When the reaction O-H* + HfCp(NMe2)3 → O-Hf(C5H5)(NMe2)2* + HNMe2 (HfCp(NMe2)3 = (cyclopentadienyl)tris(dimethylamido)hafnium) at a full inhibitor layer of trichloro(propyl)silane (bound by Si(nPr)Cl3 + H* → SiC3H7Cl2* + HCl; 2.5 per nm²), less one molecule per cell, on non-crystalline HfO2 with 6.7 surface OH groups per square nanometer (1.19 nm² cell) is calculated with optB88-vdW//r2SCAN+rVV10 (remark: not checked against measurements; a surface atom is drawn up, over an unknown barrier; from a constrained structure, not a true saddle; one patch of a glass that a learned potential made; the top may be a constrained point on the way into the layer), the TS energy relative to separated reactants is 0.00 eV and the inhibitor-induced shift in transition-state energy (inhibited minus uninhibited surface, each at its best site) is 1.74 eV.
We ran optB88-vdW//r2SCAN+rVV10 on an inhibitor layer of benzoic acid (bound by PhCOOH → C7H5O2* + ½ H2) on clean (110) facet of W (1.48 nm² cell) (remark: r2SCAN+rVV10 missed its lab check on layers' densities and losses) and found that its saturation coverage θ_sat (filled until no sites remain or further molecules gain over 2.0 eV less than the first) is 2.0 molecules per nm².
When the band of the bend of OH bonded to Si (the higher in wavenumber of 2 such; one mode per cell) at the reacting site after the step Hf-O-H* + SiCl4 → Hf-O-SiCl3* + HCl (earlier: HfCl4 binds at O-H and loses Cl as HCl, then H2O replaces the grafted group's Cl with OH, releasing HCl (three times)) on α-cristobalite SiO2(101) with 4.9 single silanols per nm² (1.6 nm² cell) is calculated with rev-vdW-DF2 (remark: not checked against measurements; the product may have lower forms), the IR intensity per cell with the field normal to the surface is 4.2 km/mol.
We ran r2SCAN on manganese segregated at the Cu(001)∥TiN(001) coincidence interface (one solute atom per 0.83 nm², matched at 13:9 surface cells, rotated by 33.7°, TiN strained by 1.5% and 1.5%) (remark: not checked against measurements; an idealized interface, with no sites tried inside the TiN) and found that its E_seg,min (from a bulk Cu substitutional site, negative if bound) is -0.49 eV.
We ran r2SCAN+rVV10 on C_{As} in ZB InAs and found that its net atomic charge of C from Bader analysis, defect charge state -1 is -1.35 e.
When the Al_{Si}-Co_{i} associate in Si-I (charge 0, spin 1, about C3v symmetry, nucleus: Co with 1 Al at 2.42 Å and 9 Si at 2.47 to 2.77 Å, part of the defect and with the most spin) is calculated with PBEsol on HSE06 geometries, the Voronoi spin population of the atom is 1.288 electrons.
We ran HSE06 on a substitutional nitrogen impurity (N_O) in low-density (5.24 g cm⁻³) amorphous InGaZnO4 (at an O site originally bonded to Zn at 2.02 Å, Zn at 2.04 Å, In at 2.22 Å, In at 2.23 Å, Fermi level at the conduction band minimum, against ½N2 and ½O2) (remark: a learned potential made the glass; not checked against measurements, and a related check on crystals missed; one site in one model) and found that its defect formation energy, q = -1 is 3.56 eV.
When gaseous GaH(OH2) (name: aquahydridogallium) is calculated with ωB97M-V//ωB97X-D3(BJ), the E(cation, optimized) − E(cation, neutral geometry) is -0.36 eV.
When the reaction Ru(EtCp)(NC4H4) → Ru(EtCp)* + NC4H4* (Ru(EtCp)(NC4H4) = (ethylcyclopentadienyl)(pyrrolyl)ruthenium) on bare Mo(110) (1.12 nm² cell) is calculated with optB88-vdW//r2SCAN+rVV10 (remark: not checked against measurements), the adsorbed-product state energy with respect to the isolated reactants (with annealing of the surface) is -4.29 eV.
When gaseous ZrCl2I (name: dichloroiodozirconium) is calculated with ωB97X-D3(BJ), the net Hirshfeld charge on the Zr atom is 0.50 e, the Hirshfeld charge on each Cl atom is -0.19 e, the net Hirshfeld charge on the I atom is -0.12 e, the net Hirshfeld spin population at the Zr site is 0.96, the unpaired spin population on each chlorine from Hirshfeld analysis is 0.01 and the net Hirshfeld spin population at the I site is 0.01.
When planar-constrained hexagonal h-AlN with 12.5% of the cations replaced by Mg and 12.5% by Zr (stress-free, one quasi-random Al36Mg6Zr6N48 cell) is calculated with r2SCAN+rVV10 (remark: the same calculation in HSE06 missed its lab check), the calculated electronic band gap (counting any defect levels) is 1.9 eV.
When La substituting for Hf paired with an O vacancy at the 180° domain wall on (010) in polar orthorhombic (Pca2₁) HfO2 (with the tetragonal pattern reversed and the polar layers in register, which is locally Pbca, charge +1, defect at (0, 0, 0) and (0.25, -0.25, -0.25) of the non-polar parent's cell, 3-fold O site, one defect per 53 Å² of wall, wall moving with oxygen staying in its cation tetrahedron) is calculated with r2SCAN on r2SCAN+rVV10 geometries (remark: not checked against measurements), the pristine-wall migration barrier for the same area of wall is 2.063 eV.
When loss of one H atom from adsorbed CH3NCH2 to the surface, forming CH3NCH* and H*, on Si-terminated TaSi2(10-12) is calculated with harmonic transition-state theory on RPBE//rev-vdW-DF2, the log10 k_f(200 °C) in s⁻¹ is 4.9, the log10 k_f(300 °C) in s⁻¹ is 6.4, the log10 k_f(400 °C) in s⁻¹ is 7.4, the log10 of the site-normalized backward rate constant in s⁻¹ at unit coverages, 300 °C is 7.3 and the common logarithm of the reaction probability per molecule striking the surface from the gas at 300 °C is -4.3.
When a surface Al atom (bonded to 2 F and O, and to F of the adsorbate; 0.2 Å below the adsorbate-free surface's top heavy atom) beside intact adsorbed BF3 on F/a-Al2O3 at 7.2 F atoms nm⁻² (coverage 0.90 per nm²) is calculated with HSE06 ΔSCF on r2SCAN+rVV10 geometries (remark: its lab check passed, but had no case like this; one small patch, and a learned potential made the glass; the surface is metastable, as it has a lower form; a bond of the surface opens), the Al 2p3/2 CLS relative to the substrate component is 0.15 eV.
We ran HSE06 on the Va_{Ga}-F_{i} associate in wurtzite GaN (charge +1, spin 3/2, about C3v symmetry, nucleus: N with 3 Ga at 1.92 to 1.93 Å, with the most spin, mean of 3 alike) (remark: a state with opposed spins is lower; the ground state is unsure) and found that its ¹⁴N A-tensor eigenvalue of smallest magnitude is -1.51 MHz, its principal component of A(¹⁴N) with the second-largest magnitude is -1.54 MHz, its largest-magnitude principal value of the ¹⁴N hyperfine tensor is 38.6 MHz and its core-polarization contribution to the ¹⁴N isotropic hyperfine coupling constant is -13.6 MHz.
When C [Fd-3m] (in tension along [110], other stresses relaxed) is calculated with PBEsol, the true stress in tension at 15% strain is 106.0 GPa and the true stress in tension at 17.5% strain is 113.2 GPa.